gallium impurity occupying germanium site 4 in plane 3, surrounded by 2 Ge and 2 Si, at an amorphous Ti₀.₅₀(Si,Ge)0.50 contact on Si₀.₅Ge₀.₅ (sample 1); HSE06 with spin–orbit coupling; dopant segregation energy referenced to the bulk -0.61 eV; change in n-type Schottky barrier height 0.642 eV
As for Si in the film (site 9, with 6 Ti and 3 Si as neighbours) at a contact of amorphous Ti0.50Si0.50 on Si, sample 1; r2SCAN (our DFT code, unrelaxed, k points: 2); dopant segregation energy referenced to the bulk -0.51 eV; change in n-type Schottky barrier height 0.004 eV
Se_i in the a-Ti₀.₅₀Si₀.₅₀ layer of a contact to Si (site 2, coordination 2 Ti + 6 Si, sample 1); HSE06 with spin–orbit coupling; dopant segregation energy referenced to the bulk -2.13 eV; change in n-type Schottky barrier height 0.046 eV
Ga for Si in plane 4 (site 1, with 4 Si as neighbours) at a contact of amorphous Ti0.50Si0.50 on Si, sample 11; r2SCAN (VASP, relaxed, k points: 4, spin orbit: False); dopant segregation energy referenced to the bulk -0.87 eV; change in n-type Schottky barrier height 0.414 eV; dopant-induced volume change ΔV 1.23 Å³
Al for Si in plane 2 (site 3, with 4 Si as neighbours) at a contact of amorphous Ni0.50Si0.50 on Si, sample 4; HSE06 with spin–orbit coupling; dopant segregation energy referenced to the bulk -0.37 eV; change in n-type Schottky barrier height 0.269 eV
C dopant occupying Si site 1 in layer 4 of an amorphous Ti₀.₆₂(Si,Ge)0.38 contact to Si₀.₅Ge₀.₅ (2 Ge and 2 Si nearest neighbors, sample 1); HSE06 with spin–orbit coupling; dopant segregation energy referenced to the bulk -0.04 eV; change in n-type Schottky barrier height -0.005 eV
B_Si at the a-Ti₀.₅₀Si₀.₅₀/Si contact (plane 3, site 3, 4 Si neighbours, sample 6); HSE06 with spin–orbit coupling; dopant segregation energy referenced to the bulk -0.76 eV; change in n-type Schottky barrier height 0.510 eV
S substituting for Ge in plane 3 at the interface of amorphous Ti₀.₆₂(Si,Ge)0.38 on Si₀.₅Ge₀.₅ (site 3, with 1 Ti, 1 Ge and 2 Si neighbors, sample 3); r2SCAN (our DFT code, on VASP's structure, k points: 4); dopant segregation energy referenced to the bulk -2.23 eV; change in n-type Schottky barrier height -0.390 eV
amorphous Ti₀.₅₀Si₀.₅₀ contact on Si (wide sample 4) with Sb in place of the Si atom at site 22 in the film (adjacent to 8 Ti and 2 Si); HSE06 with spin–orbit coupling; dopant segregation energy referenced to the bulk -0.18 eV; change in n-type Schottky barrier height 0.002 eV
Sb for Si in plane 3 (site 1, with 4 Si as neighbours) at a contact of amorphous Ni0.50Si0.50 on Si, sample 3; HSE06 with spin–orbit coupling; dopant segregation energy referenced to the bulk -0.72 eV; change in n-type Schottky barrier height -0.945 eV
In-doped a-Ti₀.₆₂(Si,Ge)0.38/Si₀.₅Ge₀.₅ interface (sample 3, dopant on Si site 1 in layer 1, coordination 3 Ti + 2 Ge + 1 Si); r2SCAN (our DFT code, on VASP's structure, k points: 4, spin orbit: False); dopant segregation energy referenced to the bulk -1.00 eV; change in n-type Schottky barrier height -0.05 eV
P for Si in the film (site 13, with 6 Ti and 1 Si as neighbours) at a contact of amorphous Ti0.50Si0.50 on Si, sample 8; r2SCAN (our DFT code, unrelaxed, k points: 4); dopant segregation energy referenced to the bulk -1.25 eV; change in n-type Schottky barrier height -0.01 eV
P impurity occupying Si site 3 in layer 5 of an amorphous Ti₀.₅₀(Si,Ge)0.50 contact to Si₀.₅Ge₀.₅ (1 Ge and 3 Si neighbors, wide sample 3); HSE06 with spin–orbit coupling; dopant segregation energy referenced to the bulk -0.82 eV; change in n-type Schottky barrier height -0.457 eV
As_Si at the a-Mo₀.₃₃Si₀.₆₇/Si contact (plane 4, site 1, 4 Si neighbours, sample 1); r2SCAN (our DFT code, on VASP's structure); dopant segregation energy referenced to the bulk -0.4 eV; change in n-type Schottky barrier height -0.611 eV
B for Ge in plane 1 (site 3, with 4 Ti, 2 Ge and 1 Si as neighbours) at a contact of amorphous Ti0.50(Si,Ge)0.50 on Si0.5Ge0.5, sample 4; HSE06 with spin–orbit coupling; dopant segregation energy referenced to the bulk -0.67 eV; change in n-type Schottky barrier height 0.056 eV
P_Ge at the a-Ti₀.₅₀Ge₀.₅₀/Ge contact (plane 2, site 2, 4 Ge neighbours, sample 1); r2SCAN (VASP, unrelaxed, k points: 4); dopant segregation energy referenced to the bulk -0.45 eV; change in n-type Schottky barrier height -0.270 eV